Be$_2$CON$_2$ in Pmc2$_1$
functional: r²SCAN
volume: 7 Å³ per atom

Nd4CuMn3P3O4Te in P4/nmm
functional: r²SCAN
bulk modulus: 80 GPa

LiV$_2$O$_4$ in Imma
functional: r2SCAN+U
spin polarisation of a current along its best direction: 0.00 %
largest altermagnetic splitting: 0.00 eV
mean altermagnetic splitting: 0.000 eV
lead of the best altermagnetic order over the best other: -10.2 meV per magnetic atom

MgWMo$_2$Se$_6$ in C2/c
functional: r2SCAN+rVV10
net moment: 0.0 μB per atom

CrSeI in P3m1
functional: r2SCAN+rVV10
density: 5.54 g/cm³
cohesive energy: 3.34 eV/atom

SrSi2B2O8 in Pnma
functional: HSE06
computed least direct gap: 7.46 eV

Ni2MnTe6 in P-31m, double counting: fixed, bands: r2scan, kelvin: 600
functional: r2SCAN+DMFT at 600 K with a fixed double counting
magnetic ions' share of the states at the poorer edge of the gap by DMFT, taken as 0 if there is no gap or a wide band sets it: 0.00 %

Li$_5$BO$_4$ in Pbca
functional: r²SCAN
energy of formation: -2.2 eV per atom

ScBe$_4$Al in F$\bar{4}$3m
functional: r²SCAN
volume: 12 Å³ per atom

ScPt$_2$Al$_4$ in R$\bar{3}$m
functional: r²SCAN
density: 7.90 g/cm³
energy above competing phases: 17 meV/atom
cohesive energy: 5.27 eV/atom
states at Fermi level: 0.20 per eV per atom

CaHg$_2$O$_3$ in C2/m
functional: r²SCAN
volume: 17 Å³ per atom

Sc$_2$Pd$_3$PtGa$_2$ in Pmc2$_1$, (021) facet
functional: r²SCAN
surface energy: 1.5 J/m²

CrAl$_2$ in Cmcm
functional: r²SCAN
net moment: 0.0 μB per atom

BaMgAsF in R$\bar{3}$m
functional: AFQMC on cohesion (against r2SCAN+rVV10)
correction by AFQMC to the cohesive energy: -0.26 eV per atom

K$_2$TiF$_6$ in P$\bar{3}$m1
functional: r2SCAN+U
density: 3.07 g/cm³
experiment: density 3.012 g/cm³ (trigonal, 288 K)

NaSb$_5$O$_{12}$ in R3m, without spin polarization
functional: r²SCAN
density: 4.98 g/cm³
cohesive energy: 4.12 eV/atom